Simulation summary

r²SCAN+rVV10 run on MgCd3Te4 (Amm2), (001) surface, ending in half a plane of Cd over 2 Te, from the bulk band edges finished: electron affinity = 3.94 eV
DFT (r2SCAN) run on K2Ca(SO4)2·H2O (P21/m), (001) facet, terminated by O over O and S, from the bulk band edges finished: electron affinity = 0.81 eV
DFT (r2SCAN) run on Ge(SO3)2 (P21/c), (10-1) facet, terminated by O over O, from the bulk band edges finished: electron affinity = 4.81 eV
r²SCAN+rVV10 run on Ba3Se4I2 (C2/c), (110) facet, terminated by I over Se, from the bulk band edges finished: electron affinity = 3.60 eV